When CsBS2 (#71) is calculated with r2SCAN+rVV10, the ΔH_f is -0.99 eV per atom.